When model 2 of the a-SiO2/a-InGaZnO4 interface with a nearby oxygen vacancy (1.8 Å into the amorphous SiO2 from interface 1, total charge 0, reaction: Si-Si + NH3 → Si-NH2 + H-Si) is calculated with DFT (r2SCAN) (remark: one path at one site in one model; may include a change elsewhere in the stack; more than one step, with one saddle converged; not checked against measurements), the Ea,fwd is 0.49 eV and the activation energy of the reverse reaction is 2.62 eV.

When a near-interface oxygen vacancy in the Al2O3/Ga-terminated GaAs(001) stack (0.1 Å into the amorphous Al2O3 from interface 1, the upper cation-terminated (001) face of GaAs against Al2O3, total charge +1, reaction: H in the O vacancy → the vacancy + H on a nearby anion) is calculated with hybrid DFT (HSE06) (remark: one path at one site in one model; not checked against measurements), the Ea,fwd is 1.44 eV.

We ran r2SCAN+rVV10 on regular In–O bond near the interface between amorphous In3GaZn2O8 and amorphous Al2O3 on top of it (3.3 Å into the amorphous In3GaZn2O8 from interface 2, total charge 0, reaction: In-O + H2O → In-OH + H-O) (remark: one path at one site in one model; an end point may not be fully relaxed; not checked against measurements) and found that its Ea,fwd is 0.36 eV, its activation energy of the reverse reaction is 0.70 eV and its energy of reaction (final minus initial state) is -0.34 eV.

We ran HISS on Si dangling bond back-bonded to two Si and one O near the Al2O3/Si(001) interface (0.6 Å into the Si from interface 1, the upper (001) face of Si against Al2O3, total charge 0, reaction: Si• + HF → Si-F + H) (remark: one path at one site in one model; a route with other bond changes is lower; the released atom ends up bonded, not free; not checked against measurements) and found that its Ea,fwd is 1.79 eV and its activation energy of the reverse reaction is 2.00 eV.

When Si dangling bond with two Si and one O back bonds near the interface of Si(001) with a HfO2/SiO2 stack (0.5 Å into the Si from interface 4, the lower (001) face of Si against SiO2, total charge 0, reaction: Si-H + NH3 → Si-NH2 + H2) is calculated with hybrid DFT (HSE06) (remark: one path at one site in one model; the molecule starts bonded to another atom; not checked against measurements), the Ea,fwd is 2.67 eV.

We ran RPBE on O vacancy near the amorphous Al2O3/amorphous InGaZnO4 interface (1.6 Å into the amorphous InGaZnO4 from interface 2, total charge 0, reaction: the O vacancy + H2 → 2 H on its cations) (remark: one path at one site in one model; not checked against measurements) and found that its Ea,fwd is 1.25 eV, its activation energy of the reverse reaction is 0.92 eV and its energy of reaction (final minus initial state) is 0.33 eV.

When a Si dangling bond (backed by three Si) near the interface of HfO2 on Si(001) (0.6 Å into the Si from interface 1, the upper (001) face of Si against HfO2, total charge 0, reaction: Si• + H2 → Si-H + H) is calculated with LC-ωPBE (remark: one path at one site in one model; the released atom ends up bonded, not free; the same calculation in HSE06 missed its lab check), the Ea,fwd is 1.08 eV, the activation energy of the reverse reaction is 0.72 eV and the energy of reaction (final minus initial state) is 0.36 eV.

When a Si dangling bond, Si_3 backbonds, near the SiO2/Si0.75Ge0.25(001) interface with Si0.75Ge0.25 pseudomorphic to Si (0.8 Å into the Si0.75Ge0.25 from interface 2, total charge 0, reaction: Si-F + H2O → Si-OH + HF) is calculated with HISS (remark: one path at one site in one model; may include a change elsewhere in the stack; not checked against measurements), the Ea,fwd is 0.72 eV, the activation energy of the reverse reaction is 0.41 eV and the energy of reaction (final minus initial state) is 0.31 eV.

We ran DFT (r2SCAN) on O vacancy near the amorphous Al2O3/amorphous InGaZn4O7 interface (0.1 Å into the amorphous Al2O3 from interface 1, total charge +1, reaction: H in the O vacancy → the vacancy + H on a nearby anion) (remark: one path at one site in one model; not checked against measurements) and found that its Ea,fwd is 1.47 eV, its activation energy of the reverse reaction is 0.94 eV and its energy of reaction (final minus initial state) is 0.53 eV.

We ran r2SCAN+rVV10 on a dangling O bond (O bonded to only one Hf) near the amorphous HfO2/single-layer WSe2 interface (1.2 Å into the amorphous HfO2 from interface 1, total charge 0, reaction: O-H + H′2 → O-H′ + HH′) (remark: one path at one site in one model; more than one step, with one saddle converged; not checked against measurements) and found that its Ea,fwd is 0.75 eV and its activation energy of the reverse reaction is 0.75 eV.

We ran hybrid DFT (HSE06) on O vacancy near the amorphous La2O3/amorphous SiO2 interface (1.8 Å into the amorphous La2O3 from interface 1, total charge 0, reaction: the O vacancy + H2 → 2 H on its cations) (remark: one path at one site in one model; a lower spin state wasn't relaxed; not checked against measurements) and found that its Ea,fwd is 0.25 eV.

When an ordinary bond between two C atoms close to where SiO2 meets the polar faces of 4H-SiC (interface model 4) (1.1 Å into the 4H-SiC from interface 1, the Si face, (0001), of 4H-SiC against SiO2, total charge 0, reaction: C-C + H2 → C-H + H-C) is calculated with r2SCAN+rVV10 (remark: one path at one site in one model; not checked against measurements), the Ea,fwd is 3.55 eV, the activation energy of the reverse reaction is 3.33 eV and the energy of reaction (final minus initial state) is 0.22 eV.

When a Si dangling bond (backed by three Si, a model of the Pb1 centre) near the interface of Si(001)/SiO2 interface (0.6 Å into the Si from interface 2, total charge 0, reaction: Si-H + H2O → Si-OH + H2) is calculated with RPBE (remark: one path at one site in one model; not checked against measurements), the Ea,fwd is 1.40 eV.

We ran r2SCAN+rVV10 on a gallium dangling bond back-bonded to three nitrogen atoms near the interface of Al2O3 with the (0001) surface of Al0.25Ga0.75N (0.9 Å into the Al0.25Ga0.75N from interface 1, the Ga face, (0001), of Al0.25Ga0.75N against Al2O3, total charge 0, reaction: Ga• + H2 → Ga-H + H) (remark: one path at one site in one model; not checked against measurements) and found that its Ea,fwd is 0.62 eV, its activation energy of the reverse reaction is 0.07 eV and its energy of reaction (final minus initial state) is 0.55 eV.

We ran DFT (r2SCAN) on a regular Ge-Ge bond near the interface of nitrided GeO2 on Ge(001) (1.1 Å into the Ge from interface 2, total charge 0, reaction: among the atoms of Ge-Ge + HF, a step that breaks Ge-Ge and F-H and forms Ge-H, Ge-H and Ge-F) (remark: one path at one site in one model; a more direct path may be much lower; not checked against measurements) and found that its Ea,fwd is 1.71 eV and its activation energy of the reverse reaction is 1.15 eV.

When regular O atom near the a-HfO2/a-InGaZn4O7 interface (5.5 Å into the amorphous HfO2 from interface 2, total charge +1, reaction: among the atoms of O-H, a step that breaks O-H, O-Hf, Hf-H and Hf-O and forms Ga-O, O-Hf, O-Hf, Hf-O, Hf-O, Hf-O and O-H) is calculated with DFT (r2SCAN) (remark: one path at one site in one model; a more direct path may be much lower; not checked against measurements), the Ea,fwd is 0.37 eV and the activation energy of the reverse reaction is 1.70 eV.

We ran hybrid DFT (HSE06) on an O vacancy close to the o-Hf0.5Zr0.5O2(100)/a-SiO2 heterointerface (1.8 Å into the amorphous SiO2 from interface 1, total charge 0, reaction: Si-Si + a free H atom → Si• + H-Si, or a bridge of H) (remark: one path at one site in one model; an end point may not be fully relaxed; may include a change elsewhere in the stack; not checked against measurements) and found that its Ea,fwd is 0.06 eV.

When a N3≡Si• dangling bond near the Si3N4/GaN polar-face interfaces (5.1 Å into the amorphous Si3N4 from interface 2, the N face, (000-1), of GaN against Si3N4, total charge 0, reaction: Si• + NH3 → Si-NH2 + H) is calculated with r2SCAN+rVV10 (remark: one path at one site in one model; the bonds that change differ from those named; the released atom ends up bonded, not free; a carrier stays in the bands, so the reacting atoms have another charge; not checked against measurements), the Ea,fwd is 0.73 eV, the activation energy of the reverse reaction is 0.70 eV and the energy of reaction (final minus initial state) is 0.02 eV.

We ran RPBE on a regular Hf-O bond near the interface of amorphous HfO2 on amorphous InGa3Zn2O8 (1.6 Å into the amorphous HfO2 from interface 2, total charge 0, reaction: Hf-O + HF → Hf-F + H-O) (remark: one path at one site in one model; the start was held apart, and is no minimum; a doubtful saddle; no saddle lies above both ends; more than one step, with one saddle converged; not checked against measurements) and found that its Ea,fwd is 0.00 eV.

When an O vacancy near the interface of the (001) face of monoclinic HfO2 on amorphous SiO2 (0.6 Å into the amorphous SiO2 from interface 1, total charge +1, reaction: H in the O vacancy → the vacancy + H on a nearby anion) is calculated with hybrid DFT (HSE06) (remark: one path at one site in one model; not checked against measurements), the Ea,fwd is 2.14 eV, the activation energy of the reverse reaction is 0.88 eV and the energy of reaction (final minus initial state) is 1.25 eV.

We ran LC-ωPBE on an AsGaIn≡As• centre near the interface of Al2O3 on As-terminated In0.5Ga0.5As(001) (1.4 Å into the In0.5Ga0.5As from interface 2, the lower As-terminated (001) face of In0.5Ga0.5As against Al2O3, total charge 0, reaction: among the atoms of As• + HCl, a step that breaks As-H and forms As-H) (remark: one path at one site in one model; a more direct path may be much lower; the dangling bond's spin starts on another atom; not checked against measurements) and found that its Ea,fwd is 1.75 eV and its activation energy of the reverse reaction is 1.75 eV.

We ran r2SCAN+rVV10 on near-interface trivalent silicon (two N back bonds, one O back bond), Si2N2O on Si(001) (3.5 Å into the amorphous Si2N2O from interface 1, total charge 0, reaction: Si• + HCl → Si-Cl + H) (remark: one path at one site in one model; an end point may not be fully relaxed; more than one step, with one saddle converged; the path dips below its start; not checked against measurements) and found that its Ea,fwd is 0.30 eV.

We ran r2SCAN+rVV10 on an N dangling bond (backed by two Ga and one Al) near the interface of Si3N4 on the polar faces of Al0.25Ga0.75N (0.9 Å into the Al0.25Ga0.75N from interface 2, the N face, (000-1), of Al0.25Ga0.75N against Si3N4, total charge 0, reaction: N• + H2 → N-H + H) (remark: one path at one site in one model; the released atom ends up bonded, not free; not checked against measurements) and found that its Ea,fwd is 0.25 eV, its activation energy of the reverse reaction is 0.82 eV and its energy of reaction (final minus initial state) is -0.58 eV.

We ran DFT (r2SCAN) on a threefold-coordinated In atom (two As neighbors, one O neighbor, one dangling bond) near the HfO2/In-terminated InAs(001) interface (0.3 Å into the InAs from interface 1, the upper cation-terminated (001) face of InAs against HfO2, total charge +1, reaction: In-H + H on an anion → bare In + H2) (remark: one path at one site in one model; not checked against measurements) and found that its Ea,fwd is 0.69 eV, its activation energy of the reverse reaction is 0.14 eV and its energy of reaction (final minus initial state) is 0.55 eV.